Cu$_2$V$_4$C (Fd-3m) / PBE / enthalpy of formation -0.11 eV/atom
ferroelectric LiNbO3 (R3c), -1.5% biaxial strain in the (10-10) plane / PBEsol / static ε$_r$ 38.6; vs lab value: unstrained LiNbO3 (R3c): static permittivity 28 (single crystal, 298 K, component along modulating field)